Computed values

freestanding HfO2 membrane with (001) faces and 6 cation layers, derived from the polar oIII polymorph (Pca2_1), polar axis c, each 1 by 2 cell of 52 Å² takes up 2 OH⁻ on the positive face and as many H⁺ on the negative, and has 1 O vacancy plus mid-film doping with 2 Sc for Hf by PBEsol on r2SCAN+rVV10 geometries (remark: not checked against measurements) -> solution energy (taking up bixbyite Sc2O3 and giving off monoclinic HfO2) 0.029 eV per Sc